Computed values

CdTiTa [P4/nmm] by r²SCAN -> c-axis resistivity–mean free path product 68.11 10⁻¹⁶ Ω m²
KRb3Ag4Se4 [I4mm] by PET-MAD-S 1.6 (machine-learned potential) -> mean atomic volume 27.8 Å³/atom